Calculated properties

According to PBE, In2AlSbAs2 (space group I-4m2) ((001) plane strained biaxially by -3%) has an E_strained − E_unstrained of 12.76 meV per atom and an average in-plane stress (tensile positive) of -2.387 GPa.